wurtzite aluminum nitride, carbon on the nitrogen site adjacent to a missing nitrogen atom, charge -1, spin 1/2, about Cs symmetry, nucleus: N with 4 Al at 1.86 to 1.91 Å, 1.9 Å from the atom with the most spin, mean of 2 alike by r²SCAN on HSE06 geometries (remark: in a test radical the isotropic part was over 25% off the all-electron value) => isotropic hyperfine parameter A_iso of ¹⁴N 15.8 MHz, b(¹⁴N) in A∥ = a + 2b 1.52 MHz
wurtzite gallium nitride, silicon on the gallium site adjacent to a missing gallium atom, charge -1, spin 1/2, about C1 symmetry, nucleus: N with 4 Ga at 1.95 to 1.96 Å, 2.97 Å from the atom with the most spin by hybrid DFT (HSE06) => isotropic hyperfine parameter A_iso of ¹⁴N 5.12 MHz, b(¹⁴N) in A∥ = a + 2b 2.03 MHz, ¹⁴N quadrupole coupling constant e²qQ/h 0.06 MHz, ∫(ρ↑ − ρ↓) dV over the atom's Voronoi cell 0.035 electrons, site-projected net spin of s character (PAW sphere) 0.002 electrons, p-projected spin magnetization within the atom's PAW sphere 0.026 electrons